{"compound": "Fr₂SnI₄", "space_group": "#139", "system": "(100) slab, thickness t = 9.2 Å", "method": "MS0", "calculated energy gap [eV]": 1.30}
{"compound": "RbScGeCl₆", "space_group": "#149", "system": "(112̄0) slab, thickness t = 6.7 Å", "method": "r²SCAN", "calculated energy gap [eV]": 3.90}